Simulation summary

S–W pair (neutral atoms, isolated), CM-frame energies, classical scattering off the repulsive wall of the lowest electronic state found by scalar-relativistic ωB97M-V (remark: not checked against measurements) => momentum transfer cross-section σmt at a collision energy of 100 eV 4.04 Å², momentum transfer cross-section σmt at a collision energy of 300 eV 2.51 Å², momentum transfer cross-section σmt at a collision energy of 1000 eV 1.33 Å², momentum transfer cross-section σmt at a collision energy of 3000 eV 0.683 Å²
gaseous Cr(CO)3 by ωB97M-V//PBE0-D3(BJ) (remark: a ground state's spin is unsure) => ground-state spin multiplicity (2S+1) 5
aqueous equilibrium [Sb(OH)3] + NO3⁻ + H2O + H⁺ ⇌ [Sb(NO3)(OH)2(H2O)2], ligand, in any protonation state: nitrate by r2SCAN-D4/SMD//B3LYP-D4 with no outer waters and a literature proton hydration energy (remark: not checked against measurements, and ωB97M-V/SMD's mean absolute error on binding constants is 8.1 log units) => log Keq at 25 °C -4.7
GaF3(01-12) at its fivefold site, reaction Ga* + F* + Si(CH3)3(OCH3)(g) → Ga(OCH3)* + SiF(CH3)3(g) at a top Ga atom (originally bonded to 5 F), 2.01 nm² cell by RPBE//r2SCAN+rVV10 (remark: not checked against measurements) => ligand-uptake reaction energy -0.55 eV
gaseous NiCl2(OH2)⁺, cation of: aquadichloronickel by ωB97M-V//ωB97X-D3(BJ) (remark: spin-contaminated) => multiplicity of the electronic ground state 2
Ru_5/SiO2(101) (α-cristobalite, 4.9 Si-CH3 nm⁻²), most stable configuration found, no reaction with the surface by r2SCAN+rVV10 (remark: this method missed its lab check; rests on an intact structure that is metastable against reacting with the surface) => cluster binding energy per atom vs. separated adatoms on the surface (positive = bound) 2.45 eV, adatom detachment energy (one atom, final state an isolated adatom) 3.63 eV, splitting energy into 3-atom + 2-atom adsorbed clusters 4.93 eV
surface reaction cyclo[C(CH2CH3)CH2CH2CH2CH2CH2](ads) → cyclo[C(CH2CH3)CH2CH2CH2CH2CH](ads) + H(ads) on Mo(110) by rev-vdW-DF2 (remark: this method missed its lab check) => forward activation barrier from the adsorbed reactant 0.19 eV
reduced-density amorphous InGaZnO4 (ρ = 4.75 g cm⁻³), O atom (neighbours Ga at 1.86 Å (which has 4 O), Ga at 1.88 Å (4 O), In at 2.16 Å (5 O)), quenched structure 2, no defects by r2SCAN ΔSCF (remark: not checked against measurements; a learned potential made the glass) => core-electron binding energy shift ΔCEBE of O 1s from the O mean in the defect-free film 0.56 eV
silicon, Mo_Si defect, charge 0, spin 1, about Td symmetry, nucleus: Si with 4 Si at 2.35 to 2.36 Å, 3.89 Å from the atom with the most spin, mean of 12 alike by HSE06 => spin density integrated over the atom's Voronoi cell 0.013 electrons, Ns↑ − Ns↓ in the atom's PAW sphere 0.003 electrons, net p-electron spin within the atom's projector augmented-wave sphere 0.005 electrons
Fe–Ga pair (neutral atoms, isolated), state: lowest found, ratio: interaction energy / unscreened nuclear repulsion energy by scalar-relativistic r2SCAN (remark: not checked against measurements) => screening function at an interatomic distance of 0.6 Å 0.0350, screening function at an interatomic distance of 0.7 Å 0.0241, screening function at an interatomic distance of 0.8 Å 0.0169, screening function at an interatomic distance of 0.9 Å 0.0116, screening function at an interatomic distance of 1 Å 0.00795, screening function at an interatomic distance of 1.1 Å 0.00545
dissociation of MoO(OH)Cl2* into MoOCl2* and OH* on Mo/N-terminated β-Mo2N(001) by optB88-vdW//rev-vdW-DF2 (remark: this method puts whole depositions too far uphill) => reaction energy relative to isolated adsorbed species, without coadsorbate interactions 0.83 eV
aqueous cleavage of the B-O bond of B(OH)2-OPO(OH)2 (a cluster model of borophosphosilicate glass) by HF2⁻, 3 added explicit waters, c(etchant) = 1 mol/L, along the associative path by r2SCAN-D4/SMD//B3LYP-D4 (remark: this method missed its lab check) => free energy of the pre-reaction complex with respect to the isolated reactants at 25 °C -43.4 kJ/mol, Gibbs free energy of the first transition state (B-F bond formation and H transfer) relative to the separated reactants at 25 °C -11.6 kJ/mol, Gibbs free energy of the intermediate (adduct) relative to the separated reactants at 25 °C -43.5 kJ/mol, relative free energy of TS2 at 25 °C (B-O cleavage, separated reactants taken as zero) -23.4 kJ/mol, ΔG of the product complex vs. separated reactants (25 °C) -49.8 kJ/mol